{"compound": "MgCdCo2Ni2In2", "space_group": "P-4m2", "system": "1 + 1 superlattice", "method": "PBEsol", "net magnetization [μB per atom]": 0.11}